Simulation summary

r2SCAN+D4 run on GeSb4Se4 in P-3m1 finished: density = 5.87 g/cm³, energy above competing phases = 39 meV/atom, states at Fermi level = 0.01 per eV per atom